Computed values

At the PBE level, Al2FeLa3O9 (P4/mmm) (+3% uniaxial strain along [001], other dimensions held) shows a calculated band-gap energy of 0.00 eV. At the PBEsol level, AsGaInP (P3m1) (+2.4% biaxial strain in the (0001) plane) shows a calculated band-gap energy of 0.00 eV. According to PBEsol, Mg2N4SiSn (I-4) (-2% biaxial strain in the (001) plane) has a calculated band-gap energy of 2.19 eV. According to r2SCAN, Cd8CsY (C2/m) has a calculated band-gap energy of 0.00 eV. At the HSE03 level, CuInO2 (P6_3/mmc) (on the lattice of CuGaO2) shows a calculated band-gap energy of 2.12 eV. According to PBE+D3(BJ), Cl6CsPb2Rb (P4/mmm) has a calculated band-gap energy of 1.95 eV. At the PBEsol level, AgAuSc2O4 (P-6m2) shows a calculated band-gap energy of 1.58 eV. According to GLLB-SC, high quartz (O2Si) (+2.4% biaxial strain in the (10-10) plane, other dimensions held) has a calculated band-gap energy of 9.44 eV. Experiment gives unstrained O2Si (phase not stated) a band gap of 9.0 eV (300 K).